Simulation summary

Crystal	Space group	Case	Theory	Remark	Work function [eV]
V4Ni2P3	-	(010) film, about 10 Å thick ({10-10} on the underlying hexagonal axes), with Nb for the outermost V	DFT-r2SCAN	-	3.79
Y4PdAg2Ga	R-3m	(10-10) surface, 4.3 Å film	DFT-r2SCAN	-	3.09
Co6HfZn5	-	film with its surfaces parallel to the (010) planes, about 12 Å thick ({110} on the underlying cubic axes), with Hg for the outermost Zn	HISS	doubtful	4.54
MgNi2Si2	I4/mmm	(100) surface, 9.5 Å film	r²SCAN+rVV10	-	4.67
IrRhW(010)	P21/m	6.5 Å film	DFT-HSE06	-	4.98
Au2LaNi(001)	Cmcm	15.0 Å film	BLYP	-	4.10
MgZnBi	-	Pb substituting for Bi in a sheet, 1 in 8	vdW-DF2	doubtful	4.50
MoNbSi(001)	Pnma	12.0 Å film	HSE12s	-	4.51
LaRhBN	P4/nmm	(001) surface, 22.4 Å film	DFT-PBEsol	-	2.06
CoNi5(110)	P4/mmm	6.9 Å film	HSE12	doubtful: the run may have ended in a false, metastable or unconverged electronic or spin state	4.07
Te2Zr(100)	C2/m	9.5 Å film	HISS	-	4.75
Mn3Co2	C2/c	(001) surface, 11.7 Å film	DFT (LDA)	doubtful	4.30
AgBaCrTe3(010)	P21/m	8.5 Å film	DFT-PBEsol	-	3.94
BaCaZn	-	film with its surfaces parallel to the (110) planes, about 11 Å thick	DFT-HSE06	-	2.62
Cu3Si(0001)	P63/mmc	4.1 Å film	PBEsol+D3(BJ)-ATM	-	4.79
Cs2SiZn(010)	Cmcm	15.5 Å film	HSE12s	-	2.12